- orthorhombic BeCd2SSe2 in Imm2: DFT-r2SCAN lowest zone-center optical phonon frequency (negative if imaginary) 38.49 cm-1
- orthorhombic Sr2Bi2S7 in Imma, at 4 GPa: DFT-r2SCAN a 9.980 Å, length of lattice vector b 10.62 Å, lattice parameter c 10.30 Å, density ρ 4.973 g/cm^3, average nearest-neighbor distance ⟨dNN⟩ 2.628 Å, shortest S nearest-neighbour distance 2.360 Å